Computed values

| crystal | space group | functional | remark | result |
|---|---|---|---|---|
| WHf$_2$CN$_2$ | P3m1 | r²SCAN | without LO-TO splitting | highest Γ-point phonon frequency 701 cm⁻¹ |
| Al$_2$CuRu | P4/mmm | PET-OMat-S (machine-learned potential) | - | bulk modulus B$_0$ 154 GPa |